Calculated properties

At the HSE06@PBE level, hexagonal germanium oxide (GeO2) in P6422 shows a theoretical smallest direct gap of 5.252 eV. Measurements on GeO2 (rutile, P42/mnm) find a band gap of 4.68 eV.
At the DFT-r2SCAN level, 1T-hafnium(IV) sulfide (-1% equibiaxial strain in (0001)) shows a theoretical smallest direct gap of 1.909 eV.